Calculated properties

Task: estimate the DFT (r2SCAN) result for P on N's site in Al7BN8 [Cm] (an ordered alloy, on the 2a site with 1 B + 3 Al neighbours at a mean 1.83 Å).
Answer: nearest-neighbor P-N distance (charge state +6) 1.73 Å, Δr(P) from the lattice site, q = +6 1.77 Å, nearest-neighbor P-N distance (charge state +4) 1.76 Å, Δr(P) from the lattice site, q = +4 1.36 Å, nearest-neighbor P-N distance (charge state +2) 1.87 Å and Δr(P) from the lattice site, q = +2 0.27 Å